First-principles data

Formula & Case & Functional & Remark & Result \\
\hline
clean (100) surface of TiC & MoF6 adsorbed, 1.21 nm² slab cell, gas phase at 10 Pa & transition-state theory on r2SCAN+rVV10 & not checked against measurements & log10 of the equilibrium fractional coverage by the intact molecule at 250 °C, ignoring reactions 0.0 \\
densified amorphous SiO2 & one Kr atom, at one cell's lowest site, centred 2.97 Å from the nearest atom of the undisturbed glass, closest contact Kr to O 3.09 Å & rev-vdW-DF2 on r2SCAN+rVV10 geometries & not checked against measurements; the glass is a bond-switching model & insertion energy (from the gas phase, negative when bound) -0.11 eV \\
pre-reactive complex for the protonolysis reaction TaCl5 + CH3OH → Ta(CH3O)Cl4 + HCl in the gas phase & multiplicity: singlet & PBE0-D3(BJ)//ωB97X-D3(BJ) & not checked against measurements & 298 K enthalpy referenced to the isolated reactants -81.4 kJ/mol \\
regular Ga atom (as a self-trapping site) near the interface of amorphous SiO2 on amorphous InGaZnO4 (model 2) & distance to interface 2 = 6.1 Å, in a-InGaZnO4, O coordination number 4 & HSE06 & one site in one model; shallow levels aren't counted & most stable charge state over the full EF range of the a-InGaZnO4 bandgap 0.00 e \\
am-InGaZnO4 & O atom (bonded to 2 In, 1 Ga and 1 Zn; to 2 In and 2 Ga without the defect; 2.80 Å from the defect) at an O vacancy holding one H (charge -1; as H on metal; the missing O was bonded to 1 In and 2 Ga; nearest metals Ga at 1.5 Å, Zn at 1.6 Å, Zn at 2.3 Å, Ga at 2.5 Å and Ga at 3.0 Å) & r2SCAN & not checked against measurements; a learned potential made the glass; metals trap two of the electrons, and in HSE06 such forms are almost never as stable as charge +1; without the cell's charged background, about 0.2 eV higher per unit of positive charge; with the core hole its sign may differ & initial-state contribution to the O 1s binding energy shift from the average over O atoms in the defect-free film 0.42 eV; initial-state O 1s core-level binding energy shift relative to the same atom in the defect-free structure 0.43 eV \\
bare (110) face of molybdenum & HfCl4 adsorbed on a full inhibitor layer of acetic acid (bound by AcOH → C2H3O* + O* + ½ H2; 3.9 per nm²), 1.54 nm² of surface per supercell & r2SCAN+rVV10 & not checked against measurements & energy of molecular adsorption, with negative values meaning bound -1.83 eV \\
a-In-Ga-Zn-O (In:Ga:Zn = 1:4:1) containing an H_i defect & simulation cell of 174 atoms, sample ID 6 & HSE06 (relaxed in HSE06) + transition-state theory with r2SCAN prefactors & a learned potential made the glass; the activation energy is too high, to judge by measurements & log10 of the defect diffusion coefficient in cm²/s at 100 °C, with the Fermi level at the CBM and trapping at charge -1 -21.0; log10 of the defect diffusion coefficient in cm²/s at 200 °C, with the Fermi level at the CBM and trapping at charge -1 -16.8; log10 of the defect diffusion coefficient in cm²/s at 300 °C, with the Fermi level at the CBM and trapping at charge -1 -14.0; log10 of the defect diffusion coefficient in cm²/s at 400 °C, with the Fermi level at the CBM and trapping at charge -1 -12.1 \\
vacuum-separated HfO2 (111) slab containing 3 cation planes and constructed from the non-centrosymmetric orthorhombic structure (space group Pca2_1) & bulk P along [001], H2O surface density of 4 per 45 Å² on each of the two faces & PBEsol on r2SCAN+rVV10 geometries & not checked against measurements; includes the effect of the field from its faces' net charge & surface excess energy per unit area relative to the parent crystal and gaseous H2O at 0 K, averaged over both sides -0.336 J m-2; excess energy over the bulk monoclinic (P21/c) polymorph and free H2O molecules at 0 K -97.1 meV per cation \\